Calculated properties

TaTi3Bi2P2 [P3m1] | SCAN+rVV10 | R(589 nm) 48.57 % | refractive index at a wavelength of 589 nm 3.263 | absorption index k at 589 nm 2.684 | refractive index at a wavelength of 193 nm 1.725 | absorption index k at 193 nm 2.362
Au [Fm-3m, cubic], +1.5% equibiaxial strain in (111) | AM05 | R(589 nm) 53.77 % | refractive index at a wavelength of 589 nm 1.352 | absorption index k at 589 nm 2.483 | refractive index at a wavelength of 193 nm 1.842 | absorption index k at 193 nm 1.471 [experiment: unstrained Au (Fm-3m): refractive index 0.2 (at 600 nm, interference layer reflectometry)]
B1 MgTe, +0.5% strain applied along the [001] axis | HSE06+BSE | R(589 nm) 29.98 % | refractive index at a wavelength of 589 nm 3.420
ZnSe [I4/mmm, tetragonal] | r²SCAN+rVV10 | R(589 nm) 30.72 % | refractive index at a wavelength of 589 nm 3.477 | absorption index k at 589 nm 0.172 | refractive index at a wavelength of 193 nm 1.958 | absorption index k at 193 nm 2.003 [experiment: ZnSe (F-43m): refractive index 2.4 (at 2500 nm)]
La2CoNiCu2Si4 [P4mm, tetragonal] | rMS-RPBEl | R(589 nm) 47.37 % | refractive index at a wavelength of 589 nm 2.528 | absorption index k at 589 nm 2.601 | refractive index at a wavelength of 193 nm 1.769 | absorption index k at 193 nm 2.217
In [I4/mmm] | PBEsol | R(589 nm) 88.70 % | refractive index at a wavelength of 589 nm 1.167 | absorption index k at 589 nm 6.050 | refractive index at a wavelength of 193 nm 0.113 | absorption index k at 193 nm 1.793 [experiment: refractive index 1.29 (at 600 nm, 298 K)]
Cr3SnO8 [P2, monoclinic] | r2SCAN | R(589 nm) 16.42 % | refractive index at a wavelength of 589 nm 2.072 | absorption index k at 589 nm 0.692 | refractive index at a wavelength of 193 nm 1.882 | absorption index k at 193 nm 1.597
graphite (C) [P63/mmc], +1.5% uniaxial strain along [1-100], other dimensions held | rVV10 | R(589 nm) 27.73 % | refractive index at a wavelength of 589 nm 2.541 | absorption index k at 589 nm 1.235 | refractive index at a wavelength of 193 nm 0.985 | absorption index k at 193 nm 0.355 [experiment: unstrained C (graphite, P63/mmc): refractive index 2.5 (at 589 nm)]
KNaLiAg3P2 [R3m] | r2SCAN (remark: doubtful) | R(589 nm) 39.88 % | absorption index k at 589 nm 1.519
InB3AsSb3 [Amm2, orthorhombic] | TM | R(589 nm) 39.07 % | refractive index at a wavelength of 589 nm 4.276 | refractive index at a wavelength of 193 nm 1.157 | absorption index k at 193 nm 2.740
TaRhAu [I4mm, tetragonal], -1.2% equibiaxial strain in (001) | r2SCAN | R(589 nm) 45.97 % | refractive index at a wavelength of 589 nm 4.436 | absorption index k at 589 nm 1.813 | refractive index at a wavelength of 193 nm 1.568 | absorption index k at 193 nm 2.291
Pt5NiCu4 [P4/mmm, tetragonal] | r2SCAN | R(589 nm) 68.38 % | refractive index at a wavelength of 589 nm 2.140 | absorption index k at 589 nm 4.149 | refractive index at a wavelength of 193 nm 1.402 | absorption index k at 193 nm 1.672
Pt2Si3 [P6_3/mmc, hexagonal] | LAK | R(589 nm) 42.63 % | refractive index at a wavelength of 589 nm 2.643 | absorption index k at 589 nm 2.271 | refractive index at a wavelength of 193 nm 1.993 | absorption index k at 193 nm 1.809
PtPdNiGa [Pmmm, orthorhombic] | PBEsol | R(589 nm) 67.04 % | refractive index at a wavelength of 589 nm 3.022 | absorption index k at 589 nm 4.528 | absorption index k at 193 nm 1.822
1T-PdSe2 [P-3m1], -1% uniaxial strain along [1-100] | PBEsol | R(589 nm) 74.16 % | refractive index at a wavelength of 589 nm 2.247 | absorption index k at 589 nm 4.923 | refractive index at a wavelength of 193 nm 1.588 | absorption index k at 193 nm 1.067
CdZn3O4 [P-4m2] | HSE06 | R(589 nm) 13.71 % | refractive index at a wavelength of 589 nm 2.106 | absorption index k at 589 nm 0.339 | refractive index at a wavelength of 193 nm 1.867 | absorption index k at 193 nm 0.354